DFT results

Task: estimate the PBE result for Ti<sub>3</sub>Ni<sub>3</sub>O<sub>8</sub> [R-3m, no. 166].
Answer: theoretical E<sub>gap</sub> 0.00 eV